We ran r²SCAN on the (11$\bar{2}$0) face of SrCa$_{2}$Zn$_{2}$Si$_{2}$ (R$\bar{3}$m) (10.4 Å thick film) and found that its density of states within about 0.2 eV of the Fermi level is 0.538 states/eV per atom.

When a (100) film of LaTaGe (thickness t ≈ 8 Å (ordered-cell indices), Ce substitution at the outermost La sites) is calculated with r²SCAN, the density of states within about 0.2 eV of the Fermi level is 1.685 states/eV per atom, the spin polarisation near the Fermi level is 72.69 % and the largest spin moment on one atom is 0.837 μB.

When Ca$_{4}$Rh$_{2}$Zn$_{3}$ (C2/m) is calculated with SG4, the density of states within about 0.2 eV of the Fermi level is 0.528 states/eV per atom.

We ran HSE06 on the (1 0 1) face of Fe$_{4}$Al$_{3}$ (I4/mmm) (8.7 Å thick film) and found that its density of states within about 0.2 eV of the Fermi level is 0.290 states/eV per atom, its spin polarisation near the Fermi level is -22.29 % and its largest spin moment on one atom is 3.135 μB.

When the (0 0 1) face of TaPt$_{2}$ (I4/mmm) (16.8 Å thick film) is calculated with GGA-PBEsol, the density of states within about 0.2 eV of the Fermi level is 0.521 states/eV per atom.

When the (11-20) surface of Co2NiCu (R3m) (6.2 Å film) is calculated with r²SCAN, the density of states within about 0.2 eV of the Fermi level is 0.810 states/eV per atom, the spin polarisation near the Fermi level is -67.95 % and the largest spin moment on one atom is 2.091 μB.

When the (1 0 0) face of LaZn$_{2}$GaGe (Imm2) (8.5 Å thick film) is calculated with HSE06 (remark: doubtful), the density of states within about 0.2 eV of the Fermi level is 0.376 states/eV per atom.

We ran HSE06 on a (110) film of YNiCu (thickness t ≈ 9 Å (ordered-cell indices), Zn substitution at the outermost Cu sites) and found that its density of states within about 0.2 eV of the Fermi level is 0.439 states/eV per atom.